Computed values

| Crystal | Symmetry | System | Method | Result |
|---|---|---|---|---|
| ZrMg | P4/mmm | on the lattice of PdMg | WC | softest optical mode frequency at q = 0 (negative if unstable) 377.9 cm-1 |
| Al3InAsSb3 | Cm | - | r2SCAN | formation enthalpy -0.30 eV/atom |